First-principles data

* Cu6SnWSe8 [F-43m]: r2SCAN elastic constant (C11) 73.2 GPa, elastic constant (C12) 42.9 GPa, elastic constant (C44) 28.6 GPa
* SrCa5Se6 [C2/m]: r2SCAN+rVV10 elastic constant (C44) 43.2 GPa, elastic constant (C55) 43.4 GPa, elastic constant (C66) 35.6 GPa, elastic constant (C15) -10.8 GPa, elastic constant (C25) 10.7 GPa, elastic constant (C35) -0.1 GPa
* Y5Co2Sb [Fmmm]: r2SCAN elastic constant (C11) 111 GPa, elastic constant (C12) 37.7 GPa, elastic constant (C13) 49.7 GPa, elastic constant (C22) 89.4 GPa, elastic constant (C23) 53.0 GPa, elastic constant (C33) 71.3 GPa
* CuC6O6S2F4·6H2O [P-1]: r2SCAN+rVV10 elastic constant (C24) -3.2 GPa, elastic constant (C25) -1.1 GPa, elastic constant (C26) 9.1 GPa, elastic constant (C34) -8.9 GPa, elastic constant (C35) 7.6 GPa, elastic constant (C36) -0.9 GPa